amorphous Al₂O₃ film on amorphous InGaZnO₄, In atom (bonded to 6 O at 2.10 to 2.37 Å; 2.9 Å from the defect's centre; 0.6 Å into the amorphous Al2O3 from the interface) at an O vacancy with added N (charge +2; spin moment 1 μB; 2.5 Å into the amorphous Al2O3 from the interface) in a stack
functional: hybrid DFT (HSE06)
remark: one small model of the interface; includes a wider rearrangement of the stack; atoms move off their sites
ground-state In partial charge from intrinsic atomic orbitals: 1.33 e

amorphous HfO₂ film on amorphous In₂O₃, In atom (bonded to 6 O at 2.11 to 2.26 Å; 0.3 Å into the amorphous HfO2 from the interface) in a stack
functional: hybrid DFT (HSE06)
remark: one small model of the interface
ground-state In partial charge from intrinsic atomic orbitals: 1.21 e

In₀.₅Ga₀.₅P coherently grown on (001)-oriented GaAs, In atom (bonded to 4 P at 2.52 Å; 7.7 Å into the In0.5Ga0.5P from the interface) in a stack
functional: hybrid DFT (HSE06)
remark: one small model of the interface; the alloy is an ordered stand-in
ground-state In partial charge from intrinsic atomic orbitals: 0.30 e

Al₂O₃/In₀.₅Ga₀.₅As(110) stack, In atom (bonded to 4 As at 2.61 to 2.62 Å; 7.1 Å into the In0.5Ga0.5As from the interface) in a stack
functional: hybrid DFT (HSE06)
remark: one small model of the interface; the alloy is an ordered stand-in
ground-state In partial charge from intrinsic atomic orbitals: 0.24 e

In₀.₅Al₀.₅As coherently grown on (001)-oriented In₀.₅Ga₀.₅As, In atom (bonded to 4 As at 2.62 Å; 0.7 Å into the In0.5Al0.5As from the interface) in a stack
functional: hybrid DFT (HSE06)
remark: one small model of the interface; the alloy is an ordered stand-in
ground-state In partial charge from intrinsic atomic orbitals: 0.25 e

amorphous HfO₂ film on amorphous InGaZnO₄, In atom (bonded to 4 O at 2.01 to 2.18 Å; 2.4 Å from the defect's centre; 1.5 Å into the amorphous InGaZnO4 from the interface) at an O vacancy with added F (charge +1; 2.6 Å into the amorphous InGaZnO4 from the interface) in a stack
functional: hybrid DFT (HSE06)
remark: one small model of the interface; includes a wider rearrangement of the stack
ground-state In partial charge from intrinsic atomic orbitals: 1.17 e

amorphous Al₂O₃ film on amorphous In₃GaZn₂O₈, In atom (bonded to 5 O at 2.06 to 2.33 Å; 2.2 Å from the defect's centre; 1.1 Å into the amorphous In3GaZn2O8 from the interface) at an O vacancy with added 2 H (charge +4; 0.3 Å into the amorphous In3GaZn2O8 from the interface) in a stack
functional: hybrid DFT (HSE06)
remark: one small model of the interface; includes a wider rearrangement of the stack; the passivant doesn't stay bonded at the defect; a lower structure may be missing
ground-state In partial charge from intrinsic atomic orbitals: 1.25 e

amorphous HfO2 on amorphous InGa3Zn2O8, In atom (bonded to 5 O at 2.06 to 2.36 Å; 6.0 Å into the amorphous InGa3Zn2O8 from the interface) in a stack
functional: hybrid DFT (HSE06)
remark: one small model of the interface
ground-state In partial charge from intrinsic atomic orbitals: 1.24 e